* Cd3Zn3Se5Te (Cm), neutral V_Cd defect (site 2 of 3), 36-atom supercell, elemental reference states: N12 (remark: doubtful: it includes the strain energy of another functional's geometry) formation energy 2.98 eV
* ordered PbS0.375Se0.125Te0.5 (R-3m): LAK calculated widest gap near the Fermi level 1.139 eV, calculated gap between filled and empty levels 1.139 eV
* K2Ag2GeSe4 (Fddd), (010) slab, 10.2 Å slab: PBEsol electron affinity 3.71 eV
* Nb3VS6 (P6322), Mn_V defect, substituted fraction x = 1/4: vdW-DF2 density of states within about 0.4 eV of the Fermi level 0.221 states/eV per atom, spin polarisation near the Fermi level 53.84 %, net spin moment of the cell 10.21 μB, largest spin moment on one atom 3.607 μB
* Ti2Nb2C3N (R-3m), Mn substituting for Ti, 1 in 8: HSE06 density of states within about 0.4 eV of the Fermi level 0.237 states/eV per atom
* Hf3TaSe8 (P-3m1), neutral Ta interstitial, 36-atom cell, from the pure elements: MACE-MPA-0 (machine-learned potential) (remark: doubtful: it includes the strain energy of another functional's geometry) formation energy 0.76 eV
* La2Pt3SnSi4 (C222), Pb_Si defect (site 2 of 3), substituted fraction x = 1/12: mBEEF (remark: doubtful: it includes the strain energy of another functional's geometry) substitution energy 1.98 eV
* PdAl (P213): r²SCAN lattice constant a 4.864 Å [observed: a = 4.867 Å (FeSi type (B20), high-temperature phase)]
* Ti4SnN2O (P-6m2), (11-20) slab, 6.1 Å slab: PBEsol surface energy 2.06 J/m²
* SrCo2Ga2 (I4/mmm): PBEsol+DMFT largest lasting moment of a d shell in the paramagnet 0.157 μB, largest instantaneous moment of a d shell 1.412 μB, mass enhancement of the quasiparticles 1.323
* Pd2CuIn4 (R-3m), neutral Cu_Pd defect, 28-site supercell: r²SCAN mean outward shift of the defect site's first shell of neighbours -0.033 Å, largest shift of a host atom 0.059 Å
* TiNbAl2 (P4/mmm), neutral Ti_Al defect, 32-atom supercell, elemental reference states: SevenNet-0 (machine-learned potential) formation energy 0.83 eV